crystal  symmetry  system  functional  remark  result
Si-F hydrolysis (aq., HF-assisted, SiH2(SiH3)-F cluster for post-halogen-etch Si)  -  explicit solvation by 3 further H2O, 1 mol dm⁻³ etchant, by an associative mechanism  r2SCAN-D4/SMD//B3LYP-D4  this method missed its lab check  reactant-complex free energy at 25 °C, referenced to the free reactants 27.4 kJ/mol; ΔG_IM relative to the sum of the isolated reactants (adduct intermediate, T = 25 °C) 32.3 kJ/mol; free energy of the second transition state (Si–F bond breaking and 2 hydrogen transfers) with respect to the isolated reactants at 25 °C 54.8 kJ/mol; Gibbs free energy of the product complex relative to the separated reactants at 25 °C 34.0 kJ/mol
fcc Cu(111) / Al-terminated θ-CuAl2(110) junction  -  from bottom to top, interface supercell of 4:1 surface cells, strain no more than 2.7%, close-packed rows 28° off those of the crystal before  RPBE  the same calculation in r2SCAN missed its lab check; an idealized interface  work of adhesion between the lower Cu and the upper CuAl2 1.79 J/m²
a regular Al-O bond near the interface of amorphous Al2O3 on amorphous SiO2  -  0.6 Å into the amorphous Al2O3 from interface 1, total charge 0, reaction: Al-O + H2 → Al-H + H-O  RPBE  one path at one site in one model; not checked against measurements  ΔE_IS vs. neutral site + H2(g) 0.55 eV; ΔE_TS vs. neutral site + H2(g) 2.50 eV; energy of the reaction-path end point relative to the neutral site and H2 at infinite separation 1.68 eV
HCl/porous graphene (one molecule, free-standing sheet, fused two-ring C10 unit removed, 8 rim atoms with one H each)  -  -  transition-state theory on HSE06-D3(BJ) on r2SCAN+rVV10 geometries  not checked against measurements; rough, by a factor of ten or more; no tunnelling  log10(rate/s⁻¹) for single-pore barrier crossing from the gas (p = 1 bar, T = 25 °C) -0.1; log10(rate/s⁻¹) for single-pore barrier crossing from the gas (p = 1 bar, T = 400 °C) 3.2
oxygen vacancy (V_O) close to the interface between amorphous HfO2 and amorphous In3GaZn2O8  -  layer: amorphous In3GaZn2O8, distance from interface 2: 3.9 Å, bonded atoms: 4 In  TASK  one site in one model; one charge is only metastable; the defect moves or rebonds away from this site; not converged with the cell's size; a lower structure may be missing; the same calculation in HSE06 missed its lab check  +2/+1 CTL referenced to the VBM of amorphous In3GaZn2O8 4.08 eV
Mo(cyclo-CCHCHCHCH)* → Mo* + cyclo-CCHCHCHCH* on Mo(110)  -  -  harmonic transition-state theory on optB88-vdW//rev-vdW-DF2  the same calculation in rev-vdW-DF2 missed its lab check on barriers; the saddle has no imaginary mode on a rigid slab  log10 of the forward rate constant in s⁻¹ at 200 °C 10.4; log10 of the forward rate constant in s⁻¹ at 300 °C 10.7; log10 of the forward rate constant in s⁻¹ at 400 °C 10.9; log10 of the backward rate constant in site⁻¹ s⁻¹ at 300 °C and unit coverages 10.3
a free-standing (100) film of 8 cation layers cut from rock salt (Fm-3m) MgO  -  2×2 cell, with 2 × (O replaced by NH) on each face per 35 Å² cell  PBEsol on r2SCAN+rVV10 geometries  not checked against measurements; sensitive to the arrangement of H  size of the vacuum-level shift from one face to the other 0.00 eV
WCl4 (tungsten tetrachloride)  C2/m, monoclinic  -  RPBE//rev-vdW-DF2  not checked against measurements; has imaginary modes  harmonic formation free energy at 200 °C relative to solid W and gaseous Cl2 at 1 bar -0.411 eV/atom; harmonic formation free energy at 300 °C relative to solid W and gaseous Cl2 at 1 bar -0.347 eV/atom; harmonic formation free energy at 400 °C relative to solid W and gaseous Cl2 at 1 bar -0.283 eV/atom
a regular O atom near the interface of amorphous HfO2 on amorphous InGaZn4O7  -  2.0 Å into the amorphous InGaZn4O7 from interface 2, total charge +1, reaction: O-H → H on another O, sought towards the channel's middle  HISS + transition-state theory with a kT/h prefactor  one path at one site in one model; the reactants have a lower arrangement; not checked against measurements  order of magnitude, log10(k/s⁻¹), of the forward rate with zero-point vibrational energy correction at 125 °C 2.8; order of magnitude, log10(k/s⁻¹), of the forward rate with zero-point vibrational energy correction at 400 °C 7.1
monoclinic (P21/c) ZrO2 with C on 6.25% of the cation sites  -  stress-free, one quasi-random Zr30C2O64 cell  HSE06 on r2SCAN+rVV10 geometries  not checked against measurements  HOMO offset relative to the polar orthorhombic Pca2_1 phase, with levels aligned at the anions -0.06 eV; ΔE_CBM vs polar Pca21 phase (anion alignment) 0.06 eV
P21/c monoclinic phase of ZrO2 with Gd dopants at 6.25% of cation sites and charge-neutralizing O vacancies at 1.56% of sites  -  coherent with the (001) plane of the polar phase at +2% biaxial strain, in its own most stable orientation, one SQS supercell (Zr30Gd2O63)  r2SCAN+rVV10  -  mean atomic charge of Gd from Bader analysis 2.20 e; mean atomic charge of Zr from Bader analysis 2.68 e; mean atomic charge of O from Bader analysis -1.35 e
reaction Hhfac* → hfac* + H* on Ir(211)  -  Hhfac: hexafluoroacetylacetone (enol), hfac: hexafluoroacetylacetonate  harmonic transition-state theory on r2SCAN+rVV10//rev-vdW-DF2  the same calculation in rev-vdW-DF2 missed its lab check on barriers  log10 of the forward rate constant in s⁻¹ at 200 °C 5.7; log10 of the forward rate constant in s⁻¹ at 300 °C 6.9; log10 of the forward rate constant in s⁻¹ at 400 °C 7.9; log10 of the backward rate constant in site⁻¹ s⁻¹ at 300 °C and unit coverages 1.8; log10 γ at 300 °C, γ = reaction probability per gas-surface collision 0.0
As3≡Ga• dangling bond near the HfO2/GaAs(110) interface  -  1.0 Å into the GaAs from interface 1, the upper (110) face of GaAs against HfO2, total charge 0, reaction: Ga• + H2 → Ga-H + H  LC-ωPBE  one path at one site in one model; the H2 is bound to the site; the released atom ends up bonded, not free; an end point may not be fully relaxed; not checked against measurements  IS energy referenced to the separated reactants, neutral dangling bond and gas-phase H2 0.45 eV; energy of the transition state with respect to the neutral dangling bond plus free H2 1.19 eV; reaction energy ΔE_r with non-interacting reactants and non-interacting products 1.18 eV
β-Si3N4 (0001) facet functionalized with NH2 at 6.0/nm² and NH at 6.0/nm²  -  Br atom (bonded to Br) of intact adsorbed Br2, surface coverage 0.67 nm⁻²  r2SCAN on r2SCAN+rVV10 geometries  less sure, as electrons probably drifted into a level that the hole pulls down  Bader charge of Br with the core hole (hole charge included) 0.18 e; change in adsorbate Bader electron population from the ground state to the core-hole state (overestimates electron transfer) 0.44
Sn-doped polar orthorhombic HfO2 (Pca2₁) with Sn on 6.25% of cation sites  -  relaxed lattice parameters and positions (zero stress), one Hf30Sn2O64 SQS, no configurational averaging  r2SCAN+rVV10  -  mean atomic charge of Sn from Bader analysis 2.60 e; mean atomic charge of Hf from Bader analysis 2.73 e; mean atomic charge of O from Bader analysis -1.36 e
a-Ga2O3 with interstitial O  -  at the position where it settles into a peroxide moiety at charge 0, one O bridging Ga atoms at 1.93 and 2.05 Å, the other bridging Ga atoms at 1.85 and 2.02 Å  DD-PBE0  a learned potential made the glass; not checked against measurements, and a related check on crystals missed; one site in one model  charge-state transition level (0/2-) under the CBM 2.36 eV; charge-state transition level (0/2-) referenced to the VBM 2.61 eV
second intermediate in the aqueous cleavage of the Ge-N bond of Ge(OH)3-NHGe(OH)3 (a cluster model of the oxidised surface of a nitride of Ge) by OH⁻  -  3 further explicit waters, etchant at 1 mol/L, associative path; at this point: adduct  B3LYP-D4/C-PCM  -  Ge–N distance to the leaving group 2.104 angstrom
self-trapped-hole peroxide state (q = +2) in amorphous In2O3  -  within a few Å of an O site at the valence band maximum, originally coordinated to three In atoms at 2.06, 2.10 and 2.12 Å, Fermi level at the CBM, referenced to the defect-free film  DD-PBE0  a learned potential made the glass; not checked against measurements, and a related check on crystals missed; one site in one model; includes a lasting rearrangement of the glass  formation energy at charge +2 2.60 eV
the gas-phase reaction Ga(NEtMe) → GaH + MeN=CHMe  -  -  transition-state theory on CCSD(T)//PBE0-D3(BJ)  not checked against measurements; the saddle lies below the separated products  log10(k∞/s⁻¹) at 200 °C -1.7; log10(k∞/s⁻¹) at 300 °C 1.0; log10(k∞/s⁻¹) at 400 °C 2.9
isolated system of one neutral vanadium atom and one neutral bromine atom  -  interaction energy as a fraction of the bare internuclear repulsion, lowest state identified  scalar-relativistic r2SCAN  not checked against measurements; r2SCAN's free V atom has a configuration that isn't the lowest in CCSD(T)  V(r)/[Z₁Z₂e²/(4πε₀r)] at a separation of 1.5 Å 0.00149; V(r)/[Z₁Z₂e²/(4πε₀r)] at a separation of 1.6 Å 0.000838; V(r)/[Z₁Z₂e²/(4πε₀r)] at a separation of 1.8 Å -2.4e-05; V(r)/[Z₁Z₂e²/(4πε₀r)] at a separation of 2 Å -0.000491
the reaction NbF* → Nb* + F* on Si-terminated NbSi2(10-12)  -  -  r2SCAN+rVV10//rev-vdW-DF2  this method puts whole depositions too far uphill; the surface itself rearranges  ΔE of reaction with adsorbates at infinite separation 0.60 eV
gas-phase reaction Ag(iPrCp) → Ag + iPrCp  -  -  ωB97M(2)//PBE0-D3(BJ)  not checked against measurements  bond dissociation enthalpy at 298 K 144.2 kJ/mol
bare Cu(100)  -  ordered monolayer of the thiol C8H18S (R-SH → RS* + ½ H2, R = octyl), 4.51 molecules per nm², 2 per cell  rev-vdW-DF2  this kind of calculation missed its lab check; without the metal adatoms that real thiolates bind  SAM thickness (uncoated surface's top atom to molecules' top atom, H atoms excluded) 10.0 angstrom
WSi2 (tungsten disilicide)  I4/mmm, tetragonal  C11b crystal, (110)[1-11] shear loading, hydrostatic confining pressure held at 8 GPa, other stresses relaxed, stress and strain exclude the hydrostatic preload  r2SCAN meta-GGA  -  bond length d of the most stretched Si–Si pair at a shear strain of 17.5% 2.834 angstrom; bond length d of the most stretched Si–Si pair at a shear strain of 21% 2.886 angstrom; bond length d of the most stretched Si–Si pair at a shear strain of 24.5% 2.933 angstrom; bond length d of the most stretched Si–Si pair at a shear strain of 28% 2.978 angstrom
gas-phase reaction Mo(vtms)(CO)5 → Mo(CO)5 + SiMe3(vinyl)  -  vtms: vinyltrimethylsilane  a collision-limit estimate on ωB97M(2)//PBE0-D3(BJ)  not checked against measurements  upper-limit estimate of log10(k_∞ / s⁻¹) at T = 200 °C 4.6; upper-limit estimate of log10(k_∞ / s⁻¹) at T = 300 °C 7.3; upper-limit estimate of log10(k_∞ / s⁻¹) at T = 400 °C 9.1
α-Al2O3  R-3c  Si on Al's site next to a vacancy of O, charge -1  r2SCAN meta-GGA  such values missed their lab check, which had only other elements  Al 2p XPS binding energy shift from the pristine host (initial-state approximation, one atom 2.3 Å away from the defect center) -0.99 eV; Al 2p XPS binding energy shift from the pristine host (initial-state approximation, one atom 2.5 Å away from the defect center) -1.35 eV; Al 2p XPS binding energy shift from the pristine host (initial-state approximation, one atom 2.8 Å away from the defect center) -0.04 eV; Al 2p XPS binding energy shift from the pristine host (initial-state approximation, one atom 3.1 Å away from the defect center) -0.75 eV; Al 2p XPS binding energy shift from the pristine host (initial-state approximation, one atom 3.5 Å away from the defect center) -0.81 eV; Al 2p XPS binding energy shift from the pristine host (initial-state approximation, one atom 4.0 Å away from the defect center) -0.89 eV
gas-phase dissociative electron attachment e⁻ + ZnH(NEtMe) → Zn(NEtMe)⁻ + H  -  -  PBE0-D3(BJ)//ωB97X-D3(BJ)  not checked against measurements  thermodynamic energy threshold E_thr at 0 K 2.06 eV
Si52N56H16 supercell representing Si-rich amorphous SiN:H with 13 at% H  -  reaction Si-N + HF → Si-F + H-N of one molecule with one Si-N bond, 3 typical bonds, averaged  rev-vdW-DF2 on r2SCAN+rVV10 geometries  the same calculation in r2SCAN+rVV10 missed its lab check on reaction energies; the glass is a bond-switching model; many such bonds gave no path; at some sites the attacked bond doesn't fully break  energy change on reaction, starting from the free gas and the gas-free glass (negative when favoured) 0.64 eV
isolated system of one neutral helium atom and one neutral chromium atom  -  lowest-energy state found, zero impact parameter, as a function of c.m. collision energy  scalar-relativistic Hartree-Fock  not checked against measurements  internuclear separation at closest approach for E = 1 eV 1.715 angstrom; internuclear separation at closest approach for E = 3 eV 1.377 angstrom; internuclear separation at closest approach for E = 10 eV 1.078 angstrom; internuclear separation at closest approach for E = 30 eV 0.817 angstrom; internuclear separation at closest approach for E = 100 eV 0.548 angstrom; internuclear separation at closest approach for E = 300 eV 0.3673 angstrom
Σ3 (111) symmetric tilt grain boundary about the [1-10] axis in CsCl-type NiAl, with Al substituting for Ni  -  segregant areal density 7.04 nm^-2  PBEsol + Landauer transport  the same calculation in r2SCAN missed its lab check on pure metals' clean boundaries; may not be converged  ΔRA relative to the clean boundary 0.663 fΩ m²; RA product 1.34 fΩ m²; average probability of electron reflection 59.3 %; area-normalised Landauer conductance, G/A 0.4416 ×10¹⁵ S/m²
bare W(110)  -  N atom (bonded to H and 2 C, and to W of the surface) of intact adsorbed pyrrole, coverage 0.88 per nm²  r2SCAN ΔSCF on r2SCAN+rVV10 geometries  not checked against measurements  core-level N 1s binding-energy shift (relative to N bonded to H and 2 C in gaseous pyrrole, after adding the adsorbate-free surface's work function) -1.42 eV; initial-state part of the N 1s shift (relative to N bonded to H and 2 C in gaseous pyrrole, after adding the adsorbate-free surface's work function) 1.55 eV; final-state (screening) part of the N 1s shift (relative to N bonded to H and 2 C in gaseous pyrrole, after adding the adsorbate-free surface's work function) -2.97 eV
amorphous In-Zn mixed oxide with a molar In-to-Zn ratio of 1:3  -  O atom (bonded to 1 In and 3 Zn; 3.82 Å from the defect) at an O vacancy holding two H (charge +2; as one H on metal and a hydroxyl; the missing O was bonded to 3 In and 1 Zn; nearest metals Zn at 2.1 Å, In at 2.1 Å, In at 2.2 Å, In at 2.7 Å and Zn at 2.8 Å)  r2SCAN meta-GGA  such values missed their lab check; a learned potential made the glass  ¹⁷O quadrupole coupling C_Q (eQV_zz/h) 2.13 MHz; EFG tensor asymmetry 0.60